Calculated properties

Within r2SCAN+rVV10, antipolar orthorhombic (Pbca) Hf0.5Zr0.5O2 with Ge on 3.12% of the cation sites and Ce on 3.12% of the cation sites (stress-free, one quasi-random Hf15Zr15GeCeO64 cell) is found to have an ECN(Ge) of 5.7, a mean Ge bond length of 1.956 Å, an ECN(Hf) of 6.8, a mean Hf bond length of 2.135 Å, an ECN(Zr) of 6.8 and a mean Zr bond length of 2.148 Å.